DFT results

Crystal & Space group & Case & Method & Result \\
\hline
YSeF & Cmcm & - & r2SCAN+D4 & formation energy -3.13 eV per atom \\
ScNi4As2 & #136 & - & DFT (PBE) & net magnetic moment μ 0.00 μB/atom \\
Pd4PtInP & P4/mmm & - & DFT (PBEsol) & phonon contribution to the resistivity at room temperature along the best-conducting axis 9.82 uOhm cm; maximum-to-minimum directional resistivity ratio 1.52; electron-phonon resistivity at 77 K in the Ziman approximation 2.24 uOhm cm; phonon-limited temperature coefficient of resistivity α (300 K) 0.36 % per K; electron mean free time in the Drude model at room temperature 31.8 fs; PBEsol plasma energy 3.48 eV \\
CsPbClF2 & #99 & - & r2SCAN+rVV10 & lowest optical phonon frequency at Γ 58 cm^-1; maximum phonon frequency ω_max at Γ (with NAC) 307 cm^-1; mean polar phonon frequency 103 cm^-1 \\
BaCu4As2 & #65 & - & r2SCAN+rVV10 & formation energy -0.43 eV per atom \\
RuCu2AlSi & #129 & - & DFT (r2SCAN) & formation energy -0.39 eV per atom \\
LiPtH2 & #123 & - & DFT (r2SCAN) & volumetric mass density 9.63 g/cm^3; decomposition energy ΔEd (compound minus competing phases) 23 meV/atom; cohesive energy 3.41 eV per atom; N(EF) 0.13 per eV per atom \\
rhombohedral Sb2Te3 & R-3m & - & r2SCAN with spin-orbit coupling & r2SCAN+SOC band gap 0.09 eV; topological bandgap Eg from r2SCAN 0.09 eV \\
Pd2AgHg & #139 & - & linear response in PBEsol & electron-phonon coupling parameter λel-ph 0.09 \\
CaZrS2 & #166 & - & DFT (r2SCAN) & ⟨ε2^inter⟩ (λ = 800–2500 nm) 2.6; average C_abs/V of a small sphere in water (λ = 700–1350 nm) 9.4 μm² per μm³; average C_abs/V of a small sphere in water (λ = 400–700 nm) 40.7 μm² per μm³ \\
YHfO2N & #160 & gap: HSE06, wavelength: 589, thickness: 500 & r2SCAN+rVV10 with independent particles and HSE06's gap & high-frequency dielectric constant ε∞ in the independent-particle approximation 4.68 \\
MgIn2Cl4 & #139 & - & r2SCAN+rVV10 & calculated min. direct gap 3.35 eV \\
ZrFeSi & #62 & without spin polarization & DFT (r2SCAN) & calculated electronic band gap 0.00 eV \\
Cs2Si2Se5 & #15 & - & r2SCAN+rVV10 & calculated Kane energy EP of the lowest direct interband transition 0.00 eV \\
Li3MgPd2Si2 & R3m & - & DFT (PBEsol) & net magnetic moment μ 0.00 μB/atom \\
Tl8Te7 & #87 & - & the learned potential PET-MAD, at its own relaxed structure and not DFT's & MLIP-optimized volume 35.09 Å³/atom; MLFF formation energy at the MLFF-optimized geometry -0.293 eV per atom; energy above hull (E_hull) from relaxation with only a machine learning interatomic potential 46 meV/atom \\